DFT results

- MgCl2(10-14) surface, ligand transfer Cl* + HI → I* + HCl, which hands I to a top Mg atom (originally bonded to 5 Cl), 1.56 nm² supercell: r2SCAN+rVV10 new I–Mg bond length in the product 2.76 Å
- Ru-Ti compound RuTi (space group Pm-3m, No. 221), Ag diffusion by exchange with a vacancy, replacing ruthenium, with a ruthenium-site vacancy as its partner: PBEsol on r2SCAN geometries (remark: not checked against measurements; an upper bound; activation energies built on it missed their lab check) migration energy for three-dimensional diffusion 3.89 eV, highest transition-state energy among the impurity hops, referenced to the ground-state impurity–vacancy complex 3.37 eV
- amorphous In-Ga-Zn oxide (In:Ga:Zn = 4:1:1), Zn atom (neighbours O at 2.00, 2.04, 2.10, 2.18 and 2.20 Å; nearest metal In at 3.09 Å), defect-free, quenched sample 6: LAK ΔSCF on r2SCAN geometries (remark: not checked against measurements; a learned potential made the glass) zinc 2p core-level binding energy minus its mean value in the film without defects -0.16 eV
- ZB gallium monoarsenide, complex of Si at the As position and an As vacancy, charge -1, spin 1/2, about C1 symmetry, nucleus: Ga with 3 As at 2.50 to 2.62 Å and 1 Ga at 2.90 Å, 3.58 Å from the atom with the most spin: PBEsol on HSE06 geometries (remark: this charge is never the stable one; rough, as it's sensitive to the k-mesh; the isotropic part lacks core polarization) isotropic hyperfine parameter a(⁶⁹Ga) 208 MHz, anisotropic part (A∥ − a_iso)/2 of the ⁶⁹Ga hyperfine interaction 5.76 MHz
- c-elemental silicon, complex of a substitutional Au dopant and Mn at an interstitial site, charge 0, spin 2, about Cs symmetry, nucleus: Si with 4 Si at 2.32 to 2.43 Å and 1 Mn at 2.50 Å, 2.5 Å from the atom with the most spin: DD-PBE0 on HSE06 geometries (remark: sensitive to the k-mesh; the isotropic part lacks core polarization) ²⁹Si isotropic hyperfine coupling constant 4.35 MHz, axial component b of the ²⁹Si hyperfine tensor (A∥ = a + 2b) 1.44 MHz
- tellurobismuthite (dibismuth tritelluride), Sb at the Te position, Wyckoff site 6c, coordinated by 3 Bi and 2 Te at an average distance of 3.36 Å, chemical potentials set to those of the pure elements: rev-vdW-DF2 with HSE06 band edges (remark: not checked against measurements) midgap formation energy 0.65 eV, stable charge state q at midgap E_F -1 e
- NH3 on the (100) surface of rhodium: RPBE//rev-vdW-DF2 (remark: the same calculation in rev-vdW-DF2 missed its lab check) adsorption energy, with more negative values meaning stronger binding -0.64 eV
- wurtzite CdS (P63mc) with In on 1.39% of the Cd sites (2.8×10²⁰ cm⁻³), periodic array of neutral dopants, at the undoped r2SCAN+rVV10 lattice: r2SCAN (remark: the same calculation in HSE06 missed its lab check) relative SOC correction to m_opt for the undoped host with rigid bands at the same electron concentration n 0.0 %